unsupported (210) thin film of brookite-phase TiO<sub>2</sub> with 4 cation layers, indexing cell 9.2 Å × 5.4 Å × 5.1 Å, H<sub>2</sub>O uptake of 7 per 73 Å² per side by r²SCAN+rVV10 (remark: not checked against measurements) → mean bond distance from surface O to its 2 nearest-neighbor cations 1.91 Å, average Bader charge of 2-fold coordinated surface O -1.15 e, mean bond distance from surface O to its 3 nearest-neighbor cations 1.96 Å, average Bader charge of 3-fold coordinated surface O -1.18 e, average metal–OH bond length of surface μ_1-OH 1.89 Å, mean Bader charge q<sub>B</sub> of surface OH ligands bound to 1 metal centre -0.59 e
aqueous cleavage of the Si-O bond of Si(OH)3-OGe(OH)3 (a cluster model of SiGe's oxide) by F⁻ with NH4⁺, associative route in 1 M pre-associated etchant with 3 extra explicit solvent waters by LC-ωPBE-D3(BJ)/SMD//B3LYP-D4 (remark: this method missed its lab check; the change with temperature is unreliable) → log10 of the Eyring rate constant per bond (s⁻¹) at 80 °C and 1 M preassociated etchant 4.0
orthorhombic Hf0.5Zr0.5O2 between TiN(111) electrodes with 5.6 more O per nm², interstitial Cl (1.5 Å into the orthorhombic Hf0.5Zr0.5O2 from the electrode's outer plane that the polarization points towards; nearest its centre are Cl at 0.0 Å, Ti at 2.4 Å and Ti at 2.5 Å) in a stack by PBEsol on r²SCAN geometries (remark: atoms' shifts narrowly missed their lab check; one small model of the interface; the oxide has a head-to-head domain wall; includes a wider rearrangement of the stack; atoms move off their sites) → mean initial-state O 1s core-electron binding energy shift (ΔCEBE) induced by the defect on 2 atoms lying 2.9 Å from its centre 0.07 eV, defect-induced initial-state O 1s binding-energy shift for one atom 3.0 Å from the defect center (lower-valued of 2 site types at that distance) -0.03 eV, defect-induced ΔE<sub>B</sub>(O 1s) (initial state, one atom 3.0 Å from the defect center, higher of 2 distinct values there) 0.10 eV, initial-state ΔBE(N 1s) due to the defect (avg. of 2 atoms, lower ΔBE of 2 site types 3.1 Å from defect center) -0.02 eV, defect-induced ΔE<sub>B</sub>(N 1s) (initial state, one atom 3.1 Å from the defect center, higher of 2 distinct values there) 0.04 eV, mean initial-state O 1s core-electron binding energy shift (ΔCEBE) induced by the defect on 2 atoms lying 3.2 Å from its centre 0.08 eV
reactant-side complex (gas-phase protolysis, Ta(CH<sub>3</sub>O)I<sub>4</sub> + CH<sub>3</sub>OH → Ta(CH<sub>3</sub>O)<sub>2</sub>I<sub>3</sub> + HI), 2S+1 = 1 by PBE0-D3(BJ)//ωB97X-D3(BJ) (remark: not checked against measurements) → relative enthalpy ΔH at 298 K (isolated reactants taken as zero) -81.6 kJ mol⁻¹
Si(111), with one H on each top Si atom, then modified (H replaced by I: 5.2 per nm²), recoil ejection of I from the surface, kick along the outward normal to the I atom, which has 1 I-Si bond to the surface and is outermost, 1.15 nm² cell at 0 K by RPBE on r²SCAN geometries (remark: the same calculation in r2SCAN missed its lab check on differences between elements' cohesive energies) → unrelaxed removal energy of neutral I (all atoms fixed) 2.29 eV
silver at the coincidence-lattice interface of ruthenium (0001) with the titanium-terminated (111) face of TiN, solute at its lowest-energy site, one per 1.01 nm², with TiN strained 0.3% and 0.3% to fit a 16:13 surface-cell match at 13.9° rotation by DFT-r2SCAN (remark: an idealized interface, with no sites tried inside the TiN) → distance from the Ag solute to the nearest Ru atom 2.70 Å, distance from the Ag solute to the nearest Ti atom 2.78 Å, distance from the Ag solute to the nearest N atom 3.30 Å, QTAIM charge of the Ag solute -0.45 e, m<sub>Hirshfeld</sub> of the Ag solute 0.00 Bohr magnetons, Voronoi polyhedral volume of the Ag solute atom 14.8 Å3
the gas-phase protolysis Sn(CH3)4 + N2H4 → Sn(NH2NH)(CH3)3 + CH4 by ωB97M-V//ωB97X-D3(BJ) → molar reaction enthalpy Δ<sub>r</sub>H at T = 298 K -23.1 kJ mol⁻¹, reaction Gibbs energy Δ<sub>r</sub>G at 100 °C and 1 bar -21.9 kJ mol⁻¹, reaction Gibbs energy Δ<sub>r</sub>G at 200 °C and 1 bar -21.3 kJ mol⁻¹, reaction Gibbs energy Δ<sub>r</sub>G at 300 °C and 1 bar -20.7 kJ mol⁻¹, reaction Gibbs energy Δ<sub>r</sub>G at 400 °C and 1 bar -20.0 kJ mol⁻¹
elementary step WO<sub>2</sub>Cl<sub>2</sub>* → WO<sub>2</sub>Cl* + Cl* on tetragonal WSi<sub>2</sub>(112) (Si termination) with CH<sub>3</sub> pre-adsorbed at 4.8 per nm², cell cross-section 1.24 nm^2 by harmonic transition-state theory on RPBE//rev-vdW-DF2 (remark: the barrier may be far too high, as the path may not begin at the reactant's lowest pose; the saddle has no imaginary mode on a rigid slab; the surface itself rearranges; the layer rearranges into a higher form than its reference, and a lower one may exist; may be too fast, as any rise to the separated fragments isn't counted) → log10 of the reactive sticking probability at 300 °C, assuming no blocking by the layer -25.1
SiO<sub>2</sub>(101) (α-cristobalite, single SiOH: 4.9 nm⁻²), C atom (in C8H24N4O3Ta; bonded to 3 H and N; one of 7 alike) of the adsorbed product of the step O-Ta(NMe2)4* + O3 → O-Ta(NMe2)3(NMeCH2-OOOH)* (earlier: Ta(NMe2)5 binds at O-H and loses NMe2 as HNMe2), at a coverage of 0.61/nm² by PBEsol ΔSCF on r²SCAN+rVV10 geometries (remark: its lab check passed, but had no case like this; the product may have lower forms) → binding energy E<sub>b</sub> of the carbon 1s level with respect to the vacuum level of the surface without adsorbates (calibrated to one measured line) 291.02 eV
aluminum nitride, Li incorporated on the Al sublattice neighboring H in an interstitial position, charge +1, spin 1, about Cs symmetry, nucleus: N with 4 Al at 1.88 to 1.90 Å, 2.92 Å from the atom with the most spin, mean of 2 alike by DD-PBE0 on HSE06 geometries (remark: the ground state is unsure) → isotropic ¹⁴N hfcc 1.10 MHz, nitrogen-14 anisotropic hyperfine parameter (A∥ − a)/2 1.11 MHz, quadrupolar coupling constant C<sub>Q</sub> for nitrogen-14 0.14 MHz, integrated spin magnetization in the atom's Voronoi volume 0.037 electrons
copper solute at the Σ5 (310)[001] coincidence-site-lattice symmetric tilt boundary in bcc tantalum, solute on the Ta site 3.2 Å away from the interface plane, boundary area of 1.04 nm² per solute atom by DFT-r2SCAN (remark: this method missed its lab check) → energy of the segregated solute minus that of the solute on a substitutional site in bulk Ta -0.30 eV
corundum (aluminum oxide), Hf incorporated on the Al sublattice neighboring La incorporated on the Al sublattice, charge +2, spin 1/2, about C1 symmetry, nucleus: O with 3 Al at 1.87 to 1.94 Å, 1 O at 2.08 Å and 1 La at 2.21 Å, 2.08 Å from the atom with the most spin by r²SCAN on HSE06 geometries (remark: in a test radical the isotropic part was over 25% off the all-electron value) → ¹⁷O hyperfine coupling (A<sub>xx</sub> + A<sub>yy</sub> + A<sub>zz</sub>)/3 -84.3 MHz, axial component of the ¹⁷O hyperfine tensor, (A∥ − A<sub>iso</sub>)/2 -59.7 MHz